Formula & Symmetry & System & Method & Atomization energy per atom [eV atom⁻¹] & expt. \\
\hline
gallium trichloride & C2/m, no. 12 & based on the r²SCAN-rVV10 crystal structure & RPA & 2.85 & GaCl3 (phase not stated): cohesive energy 2.97 eV per atom (heats of formation) \\
LBO (lithium triborate) & - & structure from r2SCAN relaxation & diffusion Monte Carlo & 6.41 & - \\